DFT results

Task: estimate the r²SCAN result for a pair of substitutional Si and Cl atoms on the Cu sublattice of cubic Cu in Fm-3m (supercell of 108 sites, pair distance 4.53 Å, ideal sites 4.37 Å apart, 2 shared host neighbours).
Answer: shortest Cl-Cu interatomic distance 2.52 angstrom and Cl off-site displacement 0.14 angstrom

Task: estimate the ωB97M-V/SMD//B3LYP-D4 result for the fourth intermediate in the aqueous cleavage of the Si-Si bond of Si(OH)F2-SiH3 (a cluster model of silicon) by HF2⁻ (3 further explicit waters, etchant at 1 mol/L, associative path; at this point: with the bond broken and a new group on the center).
Answer: charge of the central Si in Knizia's intrinsic atomic orbital scheme 2.06 e and IAO-derived partial atomic charge on the Si being displaced -0.27 e

Task: estimate the r2SCAN+rVV10 result for Pca2₁ Hf0.5Zr0.5O2 with 6.25% Ga on cation sites, compensated by vacancies on 1.56% of O sites (uniform switching through the tetragonal structure, (111) film, ε_biax = -1%, one quasirandom Hf15Zr15Ga2O63 cell) (remark: this method missed its lab check; the tetragonal structure is distorted; real films switch at far lower fields).
Answer: intrinsic coercive field from the maximum slope of the switching path, forward 11.7 MV/cm and intrinsic Ec from the steepest slope of the path (backward) 5.5 MV/cm

Task: estimate the r2SCAN+rVV10 result for the reaction Ga* + 3 F* + 3 HNMe2(g) → Ga vacancy + Ga(NMe2)3(g) + 3 HF(g) at a top Ga atom (originally bonded to 3 F and 2 O) on fluorinated β-Ga2O3(010), with 11.6 F per nm² (1.37 nm² cell) (remark: this method missed its lab check on which materials etch; the surface is metastable, as it has a lower form).
Answer: ΔE_overall per atom removed 6.48 eV